Hf3AlN in Cmcm, neutral N vacancy, N-rich by r²SCAN -> unrelaxed formation energy 4.77 eV
Ge1 Si3 Ti2 in Pmmn, neutral silicon vacancy defect, 2b site (0.25, 0.75, 0.69), under Si-rich conditions by r²SCAN -> unrelaxed formation energy 0.98 eV, change of net moment 0.0 μB
fcc Ca in Fm3̄m, neutral calcium vacancy, in the calcium-rich limit by r²SCAN -> unrelaxed formation energy 1.31 eV
V2RhC in P63/mmc, neutral Rh vacancy, Rh-rich by r²SCAN -> unrelaxed formation energy 3.25 eV, change of net moment 0.0 μB
Mn2 Nb1 Se6 in C2/m, neutral niobium vacancy defect, in the niobium-rich limit by r2SCAN+rVV10 -> unrelaxed formation energy 4.68 eV, change of net moment -4.3 μB
filled skutterudite LaFe₄P₁₂, neutral lanthanum vacancy defect, in the lanthanum-rich limit by r²SCAN -> unrelaxed formation energy 5.89 eV
Os1 Sb1 Se1 in P2₁/c, neutral osmium vacancy defect, in the osmium-rich limit by r²SCAN -> unrelaxed formation energy 2.61 eV, change of net moment 0.0 μB
α-BiTaO₄, neutral bismuth vacancy defect, in the bismuth-rich limit by r²SCAN -> unrelaxed formation energy 9.32 eV, change of net moment 1 μB